Relaxed structures from a DFT study of C on Si's site at the Frank partial of vacancy type in Si (Fd-3m)

They can include metastable forms and reference structures, such as a clean host or a free molecule. Learned potentials proposed many of the starting structures, and made any amorphous part.

The defect in the dipole's cell (CSi615), relaxed in r2SCAN:
616
Lattice="21.269 -20.057 -2.2998 19.0102 20.057 1.6686 0 0 15.3992" pbc="T T T"
Si 31.869 -7.046 -0.557
Si 34.047 -6.045 -0.588
Si 34.053 -3.651 -0.614
Si 29.59 -3.131 -0.613
Si 36.289 -2.793 -0.622
Si 23.002 -13.384 -0.362
Si 23.033 -11.031 -0.366
Si 29.728 -10.589 -0.446
Si 25.263 -10.155 -0.395
Si 25.293 -7.794 -0.395
Si 20.736 -7.298 -0.357
Si 27.482 -6.784 -0.434
Si 20.727 -4.991 -0.351
Si 27.508 -4.404 -0.42
Si 22.927 -4.212 -0.36
Si 18.59 -1.132 -0.363
Si 18.444 -17.284 -0.341
Si 20.717 -16.528 -0.348
Si 20.746 -14.176 -0.342
Si 16.186 -13.327 -0.304
Si 16.197 -10.964 -0.296
Si 18.48 -10.344 -0.33
Si 18.496 -8.024 -0.337
Si 14.016 -6.883 -0.293
Si 14.033 -4.548 -0.328
Si 16.339 -4.17 -0.343
Si 22.748 -1.933 -0.288
Si 11.752 -9.719 -0.198
Si 11.727 -7.331 -0.165
Si 24.854 -1.105 -0.214
Si 7.354 -6.063 -0.084
Si 24.826 1.161 -0.116
Si 7.387 -3.647 -0.043
Si 9.657 -2.892 -0.046
Si 2.823 -0.396 0.044
Si 27.104 1.39 0.045
Si 7.309 0.427 0.134
Si 9.547 -0.351 0.242
Si 30.734 0.364 1.079
Si 32.969 -0.426 1.19
Si 30.736 -3.88 1.318
Si 32.917 -2.863 1.306
Si 13.175 -1.363 1.281
Si 39.712 -0.394 1.302
Si 37.464 0.387 1.278
Si 30.726 -6.312 1.369
Si 15.454 -1.136 1.436
Si 30.618 2.905 1.367
Si 32.888 3.652 1.363
Si 32.92 6.072 1.405
Si 26.376 -13.253 1.536
Si 26.405 -10.875 1.525
Si 28.587 -9.871 1.484
Si 28.619 -7.48 1.478
Si 24.125 -7.133 1.539
Si 26.309 -3.85 1.531
Si 15.43 1.129 1.532
Si 28.547 7.35 1.485
Si 28.512 9.738 1.517
Si 21.867 -17.294 1.574
Si 24.124 -16.492 1.567
Si 17.321 -14.129 1.613
Si 24.147 -14.127 1.56
Si 19.599 -13.426 1.588
Si 19.625 -11.086 1.59
Si 21.88 -10.315 1.564
Si 15.104 -10.099 1.637
Si 21.898 -7.982 1.563
Si 15.105 -7.754 1.625
Si 17.395 -7.245 1.592
Si 17.415 -4.946 1.582
Si 24.122 -4.805 1.555
Si 19.633 -4.226 1.577
Si 12.964 -3.654 1.596
Si 19.602 -1.92 1.57
Si 21.744 -1.148 1.634
Si 17.535 1.954 1.609
Si 26.257 6.906 1.617
Si 24.091 13.33 1.631
Si 12.829 -10.65 1.71
Si 26.061 -1.563 1.717
Si 21.692 1.153 1.684
Si 17.36 4.233 1.68
Si 23.939 4.195 1.664
Si 12.783 4.429 1.742
Si 26.244 4.572 1.651
Si 19.558 5.005 1.673
Si 19.553 7.31 1.68
Si 15.013 7.82 1.72
Si 21.755 8.116 1.711
Si 15.099 10.175 1.746
Si 17.362 11.048 1.735
Si 23.982 10.979 1.674
Si 17.294 13.39 1.679
Si 19.567 14.099 1.706
Si 19.587 16.474 1.7
Si 21.839 17.273 1.664
Si 8.413 -7.003 1.823
Si 10.657 -6.374 1.785
Si 10.66 -3.955 1.834
Si 23.831 1.924 1.788
Si 12.818 6.808 1.758
Si 10.582 10.606 1.769
Si 3.942 -3.615 1.91
Si 6.223 -2.843 1.898
Si 3.999 2.794 1.943
Si 10.699 3.149 1.934
Si 6.234 3.659 1.935
Si 6.248 6.056 1.909
Si 8.427 7.061 1.877
Si 21.632 10.455 1.927
Si 6.186 -0.417 2.027
Si 27.678 0.139 2.027
Si 3.959 0.398 1.978
Si 10.566 0.682 2.223
Si 29.716 -0.664 2.947
Si 12.607 -0.107 3.147
Si 34.086 0.402 3.141
Si 34.053 -3.651 3.234
Si 29.591 -3.132 3.237
Si 36.289 -2.793 3.225
Si 36.323 -0.399 3.19
Si 31.869 -7.046 3.292
Si 34.047 -6.045 3.259
Si 34.033 2.816 3.271
Si 36.305 3.562 3.26
Si 29.618 3.971 3.335
Si 31.864 7.017 3.347
Si 29.727 -10.589 3.402
Si 27.483 -6.785 3.416
Si 27.509 -4.406 3.431
Si 16.449 -1.902 3.381
Si 29.62 6.391 3.384
Si 18.446 -17.287 3.509
Si 20.718 -16.528 3.501
Si 20.746 -14.177 3.508
Si 23.002 -13.384 3.488
Si 16.185 -13.326 3.546
Si 23.033 -11.031 3.484
Si 18.481 -10.344 3.521
Si 25.263 -10.155 3.455
Si 18.497 -8.025 3.514
Si 25.293 -7.795 3.456
Si 20.736 -7.298 3.493
Si 20.727 -4.991 3.499
Si 14.032 -4.55 3.521
Si 16.338 -4.172 3.507
Si 22.927 -4.212 3.49
Si 18.59 -1.136 3.486
Si 18.538 1.164 3.537
Si 14.228 1.599 3.453
Si 25.165 7.777 3.545
Si 25.162 10.122 3.532
Si 27.438 10.668 3.458
Si 16.197 -10.963 3.555
Si 14.016 -6.885 3.556
Si 22.748 -1.933 3.563
Si 24.854 -1.105 3.638
Si 20.68 1.934 3.601
Si 27.314 3.677 3.576
Si 13.995 3.892 3.638
Si 20.649 4.239 3.593
Si 16.189 4.863 3.615
Si 22.864 4.961 3.589
Si 16.21 7.205 3.63
Si 22.878 7.257 3.579
Si 18.458 8.079 3.605
Si 18.74 10.437 3.6
Si 13.909 10.89 3.645
C 20.668 11.103 3.582
Si 20.682 13.095 3.581
Si 13.921 13.266 3.633
Si 16.15 14.131 3.609
Si 22.91 14.054 3.557
Si 16.164 16.493 3.601
Si 18.424 17.283 3.595
Si 11.751 -9.719 3.653
Si 11.726 -7.332 3.685
Si 24.827 1.162 3.736
Si 11.676 7.5 3.691
Si 11.724 9.889 3.686
Si 7.356 -6.061 3.763
Si 7.388 -3.646 3.805
Si 9.658 -2.891 3.799
Si 9.55 3.893 3.85
Si 9.568 6.327 3.801
Si 2.822 -0.396 3.888
Si 0.579 0.383 3.864
Si 27.105 1.388 3.895
Si 7.369 2.868 3.86
Si 7.309 0.427 3.974
Si 9.547 -0.351 4.089
Si 30.734 0.364 4.929
Si 32.97 -0.426 5.04
Si 13.175 -1.364 5.126
Si 39.715 -0.409 5.142
Si 37.468 0.382 5.126
Si 30.727 -6.313 5.218
Si 30.736 -3.881 5.168
Si 32.918 -2.864 5.156
Si 30.618 2.905 5.218
Si 32.888 3.652 5.213
Si 21.635 10.457 5.224
Si 28.587 -9.872 5.333
Si 28.619 -7.481 5.328
Si 15.454 -1.136 5.285
Si 32.92 6.072 5.255
Si 28.547 7.35 5.333
Si 21.866 -17.298 5.422
Si 24.124 -16.494 5.417
Si 24.148 -14.129 5.409
Si 19.599 -13.427 5.439
Si 26.377 -13.255 5.385
Si 19.625 -11.086 5.441
Si 26.406 -10.876 5.374
Si 21.881 -10.316 5.415
Si 21.899 -7.982 5.414
Si 17.394 -7.245 5.442
Si 24.126 -7.134 5.389
Si 17.415 -4.946 5.432
Si 24.122 -4.806 5.406
Si 19.633 -4.226 5.428
Si 26.31 -3.851 5.381
Si 12.962 -3.655 5.442
Si 19.602 -1.92 5.421
Si 15.428 1.129 5.383
Si 28.511 9.738 5.365
Si 23.986 10.981 5.408
Si 17.321 -14.129 5.462
Si 15.104 -10.099 5.488
Si 15.104 -7.754 5.476
Si 21.744 -1.148 5.484
Si 21.692 1.153 5.535
Si 17.535 1.954 5.456
Si 17.36 4.234 5.53
Si 23.939 4.195 5.515
Si 26.244 4.571 5.499
Si 19.558 5.006 5.52
Si 26.257 6.906 5.461
Si 19.554 7.31 5.523
Si 21.755 8.117 5.453
Si 15.099 10.176 5.533
Si 17.363 11.048 5.482
Si 24.093 13.332 5.467
Si 17.294 13.39 5.532
Si 19.566 14.098 5.466
Si 19.587 16.474 5.485
Si 21.838 17.273 5.505
Si 12.828 -10.65 5.56
Si 10.653 -6.375 5.634
Si 26.061 -1.564 5.569
Si 23.831 1.924 5.642
Si 12.784 4.43 5.585
Si 12.819 6.809 5.599
Si 15.014 7.82 5.557
Si 10.582 10.606 5.615
Si 8.408 -7.002 5.671
Si 10.658 -3.955 5.682
Si 6.247 -2.809 5.747
Si 8.426 7.061 5.726
Si 3.978 -3.562 5.758
Si 3.961 0.399 5.825
Si 3.999 2.795 5.791
Si 10.7 3.15 5.779
Si 6.235 3.658 5.782
Si 6.248 6.055 5.758
Si 6.197 -0.395 5.878
Si 27.678 0.139 5.878
Si 10.566 0.681 6.071
Si 29.716 -0.665 6.797
Si 36.324 -0.398 7.039
Si 12.603 -0.118 6.995
Si 34.087 0.401 6.99
Si 31.87 -7.047 7.14
Si 34.047 -6.047 7.107
Si 34.056 -3.652 7.082
Si 29.593 -3.133 7.087
Si 36.292 -2.792 7.073
Si 34.032 2.817 7.121
Si 36.304 3.562 7.109
Si 29.733 -10.589 7.247
Si 16.449 -1.9 7.231
Si 29.617 3.972 7.184
Si 29.618 6.392 7.233
Si 31.863 7.018 7.196
Si 23.004 -13.385 7.338
Si 23.035 -11.032 7.335
Si 25.266 -10.156 7.306
Si 25.294 -7.795 7.306
Si 20.736 -7.298 7.343
Si 27.484 -6.785 7.267
Si 20.726 -4.991 7.349
Si 27.509 -4.405 7.283
Si 22.927 -4.212 7.34
Si 18.59 -1.132 7.335
Si 14.219 1.586 7.302
Si 25.109 10.122 7.345
Si 27.4 10.67 7.289
Si 20.656 11.1 7.337
Si 18.443 -17.282 7.36
Si 20.719 -16.532 7.352
Si 20.748 -14.179 7.358
Si 16.184 -13.327 7.396
Si 16.194 -10.964 7.406
Si 18.478 -10.344 7.371
Si 18.496 -8.025 7.364
Si 14.014 -6.884 7.405
Si 14.031 -4.549 7.369
Si 16.337 -4.17 7.356
Si 22.748 -1.933 7.414
Si 18.539 1.169 7.386
Si 20.681 1.941 7.45
Si 27.313 3.679 7.426
Si 20.648 4.248 7.442
Si 22.851 5.007 7.417
Si 22.863 7.32 7.394
Si 25.162 7.78 7.386
Si 20.679 13.431 7.429
Si 22.957 14.132 7.401
Si 16.166 16.492 7.447
Si 18.433 17.259 7.423
Si 11.737 -9.718 7.496
Si 11.723 -7.331 7.534
Si 24.853 -1.106 7.49
Si 13.976 3.873 7.488
Si 16.165 4.826 7.464
Si 16.168 7.154 7.479
Si 11.681 7.501 7.536
Si 18.392 8.004 7.45
Si 11.738 9.891 7.523
Si 18.413 10.337 7.452
Si 13.933 10.89 7.472
Si 13.92 13.264 7.479
Si 16.145 14.132 7.457
Si 7.356 -6.057 7.613
Si 24.827 1.161 7.587
Si 9.572 6.33 7.647
Si 7.392 -3.639 7.655
Si 9.661 -2.889 7.65
Si 2.825 -0.388 7.741
Si 0.576 0.378 7.711
Si 27.105 1.39 7.744
Si 7.372 2.876 7.711
Si 9.554 3.896 7.698
Si 7.314 0.438 7.828
Si 9.549 -0.348 7.939
Si 30.735 0.364 8.78
Si 32.971 -0.427 8.89
Si 30.739 -3.882 9.018
Si 32.922 -2.866 9.006
Si 13.175 -1.368 8.978
Si 39.709 -0.386 9.002
Si 37.462 0.39 8.978
Si 30.73 -6.315 9.069
Si 15.453 -1.137 9.135
Si 30.616 2.906 9.068
Si 32.887 3.652 9.064
Si 32.917 6.072 9.105
Si 26.379 -13.255 9.237
Si 26.413 -10.876 9.225
Si 28.598 -9.873 9.184
Si 28.622 -7.482 9.178
Si 24.126 -7.134 9.238
Si 26.309 -3.848 9.233
Si 15.427 1.129 9.232
Si 28.542 7.353 9.18
Si 28.491 9.742 9.203
Si 21.867 -17.298 9.277
Si 24.125 -16.494 9.268
Si 17.321 -14.129 9.313
Si 24.149 -14.128 9.26
Si 19.599 -13.427 9.287
Si 19.625 -11.086 9.289
Si 21.881 -10.315 9.264
Si 15.094 -10.099 9.337
Si 21.899 -7.982 9.263
Si 15.102 -7.754 9.325
Si 17.393 -7.244 9.291
Si 17.414 -4.946 9.282
Si 24.122 -4.805 9.255
Si 19.632 -4.225 9.277
Si 12.963 -3.657 9.294
Si 19.602 -1.918 9.27
Si 21.743 -1.144 9.334
Si 17.534 1.952 9.307
Si 23.929 4.218 9.35
Si 26.238 4.576 9.346
Si 26.252 6.91 9.309
Si 21.782 8.05 9.35
Si 21.793 10.364 9.304
Si 24.071 10.978 9.307
Si 24.092 13.339 9.32
Si 12.814 -10.648 9.409
Si 26.06 -1.56 9.421
Si 21.692 1.157 9.384
Si 17.357 4.231 9.38
Si 12.777 4.426 9.438
Si 19.555 5.011 9.37
Si 19.547 7.317 9.373
Si 14.999 7.812 9.412
Si 15.037 10.171 9.413
Si 17.262 11.045 9.384
Si 17.285 13.395 9.382
Si 19.54 14.18 9.362
Si 19.57 16.528 9.366
Si 21.842 17.285 9.358
Si 8.408 -7.001 9.523
Si 10.653 -6.373 9.485
Si 10.659 -3.954 9.534
Si 23.826 1.943 9.482
Si 12.809 6.804 9.452
Si 10.59 10.605 9.458
Si 3.98 -3.557 9.609
Si 6.249 -2.805 9.598
Si 4 2.798 9.642
Si 10.696 3.149 9.631
Si 6.236 3.661 9.633
Si 6.25 6.057 9.607
Si 8.43 7.061 9.574
Si 6.199 -0.391 9.727
Si 27.677 0.142 9.729
Si 3.962 0.404 9.678
Si 10.566 0.682 9.922
Si 29.715 -0.664 10.647
Si 12.603 -0.118 10.845
Si 34.087 0.402 10.841
Si 34.056 -3.651 10.937
Si 29.592 -3.133 10.936
Si 36.292 -2.792 10.929
Si 36.325 -0.398 10.892
Si 31.87 -7.047 10.994
Si 34.048 -6.047 10.963
Si 34.032 2.817 10.971
Si 36.305 3.562 10.961
Si 29.612 3.975 11.034
Si 31.859 7.02 11.046
Si 29.734 -10.589 11.108
Si 27.485 -6.787 11.115
Si 27.51 -4.407 11.13
Si 16.448 -1.901 11.081
Si 29.613 6.396 11.083
Si 18.447 -17.287 11.209
Si 20.718 -16.528 11.202
Si 20.747 -14.176 11.208
Si 23.004 -13.384 11.188
Si 16.184 -13.326 11.245
Si 23.035 -11.031 11.183
Si 18.478 -10.343 11.218
Si 25.266 -10.156 11.154
Si 18.496 -8.024 11.213
Si 25.294 -7.795 11.155
Si 20.736 -7.296 11.192
Si 20.727 -4.989 11.198
Si 14.031 -4.55 11.221
Si 16.337 -4.171 11.206
Si 22.927 -4.21 11.189
Si 18.59 -1.134 11.186
Si 18.538 1.166 11.237
Si 14.219 1.585 11.152
Si 25.17 7.775 11.245
Si 25.159 10.118 11.232
Si 27.432 10.669 11.159
Si 16.193 -10.962 11.252
Si 14.014 -6.885 11.256
Si 22.748 -1.93 11.262
Si 24.848 -1.09 11.338
Si 20.679 1.941 11.3
Si 27.306 3.684 11.276
Si 13.974 3.871 11.339
Si 20.647 4.247 11.293
Si 16.163 4.823 11.315
Si 22.861 4.976 11.288
Si 16.163 7.15 11.331
Si 22.881 7.274 11.278
Si 18.388 7.999 11.306
Si 18.412 10.33 11.305
Si 13.894 10.89 11.345
Si 20.663 11.099 11.28
Si 13.915 13.266 11.332
Si 20.686 13.434 11.281
Si 16.141 14.136 11.308
Si 22.961 14.138 11.257
Si 16.162 16.498 11.301
Si 18.419 17.294 11.295
Si 11.738 -9.718 11.359
Si 11.723 -7.331 11.385
Si 24.82 1.181 11.435
Si 11.675 7.499 11.39
Si 11.715 9.889 11.385
Si 7.355 -6.057 11.465
Si 7.392 -3.639 11.506
Si 9.661 -2.889 11.501
Si 9.568 6.328 11.5
Si 2.825 -0.388 11.591
Si 0.576 0.379 11.572
Si 27.101 1.395 11.594
Si 7.37 2.875 11.562
Si 9.551 3.896 11.55
Si 7.314 0.437 11.679
Si 9.549 -0.349 11.79
Si 30.734 0.365 12.628
Si 32.969 -0.426 12.74
Si 13.174 -1.368 12.829
Si 37.469 0.382 12.83
Si 30.727 -6.312 12.919
Si 30.736 -3.88 12.868
Si 32.918 -2.863 12.857
Si 39.715 -0.409 12.862
Si 30.615 2.907 12.916
Si 32.886 3.653 12.912
Si 28.588 -9.872 13.035
Si 28.62 -7.481 13.029
Si 15.452 -1.138 12.985
Si 32.917 6.073 12.954
Si 28.543 7.354 13.037
Si 21.867 -17.295 13.124
Si 24.125 -16.492 13.118
Si 24.148 -14.127 13.11
Si 19.599 -13.425 13.137
Si 26.377 -13.254 13.086
Si 19.624 -11.085 13.138
Si 26.407 -10.875 13.075
Si 21.88 -10.315 13.112
Si 21.899 -7.981 13.112
Si 17.395 -7.244 13.141
Si 24.126 -7.133 13.087
Si 17.415 -4.945 13.131
Si 24.122 -4.805 13.104
Si 19.633 -4.224 13.127
Si 26.309 -3.847 13.078
Si 12.961 -3.657 13.145
Si 19.602 -1.917 13.121
Si 15.427 1.128 13.082
Si 28.493 9.742 13.078
Si 17.321 -14.129 13.161
Si 15.104 -10.099 13.186
Si 15.104 -7.753 13.175
Si 21.744 -1.144 13.183
Si 21.693 1.157 13.234
Si 17.534 1.952 13.158
Si 17.357 4.231 13.23
Si 23.929 4.22 13.229
Si 26.238 4.576 13.203
Si 19.555 5.011 13.222
Si 26.253 6.911 13.169
Si 19.546 7.317 13.229
Si 21.782 8.05 13.213
Si 21.794 10.364 13.245
Si 17.262 11.045 13.234
Si 24.071 10.977 13.174
Si 24.091 13.338 13.177
Si 17.285 13.395 13.229
Si 19.54 14.18 13.21
Si 19.57 16.528 13.218
Si 21.842 17.285 13.21
Si 12.829 -10.65 13.259
Si 10.653 -6.375 13.335
Si 26.06 -1.559 13.263
Si 23.827 1.944 13.346
Si 12.776 4.426 13.289
Si 12.809 6.804 13.304
Si 14.999 7.812 13.265
Si 15.037 10.171 13.265
Si 10.592 10.605 13.326
Si 8.407 -7.002 13.375
Si 10.657 -3.955 13.385
Si 6.247 -2.809 13.448
Si 8.43 7.061 13.429
Si 3.978 -3.562 13.46
Si 3.961 0.399 13.531
Si 4 2.795 13.494
Si 10.695 3.148 13.482
Si 6.236 3.658 13.486
Si 6.25 6.056 13.461
Si 6.198 -0.395 13.577
Si 27.677 0.143 13.575
Si 10.565 0.681 13.773
Si 29.714 -0.663 14.496
Si 36.323 -0.399 14.741
Si 12.603 -0.117 14.696
Si 34.086 0.402 14.69
Si 34.032 2.817 14.819
Si 36.305 3.562 14.808
Si 16.449 -1.9 14.931
Si 29.617 3.972 14.884
Si 29.618 6.392 14.934
Si 31.863 7.018 14.896
Si 14.22 1.586 15.003
Si 27.401 10.67 15.03
Si 18.54 1.169 15.087
Si 20.682 1.941 15.15
Si 27.312 3.679 15.126
Si 20.648 4.248 15.144
Si 25.162 7.781 15.103
Si 25.11 10.123 15.12
Si 20.679 13.431 15.133
Si 22.957 14.132 15.113
Si 13.977 3.873 15.189
Si 16.165 4.826 15.165
Si 22.85 5.008 15.16
Si 16.168 7.153 15.182
Si 22.863 7.32 15.163
Si 11.681 7.5 15.245
Si 18.392 8.003 15.161
Si 11.739 9.89 15.248
Si 18.412 10.337 15.156
Si 13.934 10.89 15.217
Si 20.656 11.1 15.224
Si 13.921 13.264 15.186
Si 16.145 14.133 15.16
Si 16.166 16.493 15.154
Si 18.434 17.258 15.166
Si 0.579 0.383 15.419
Si 7.37 2.869 15.415
Si 9.552 3.894 15.402
Si 9.571 6.328 15.353
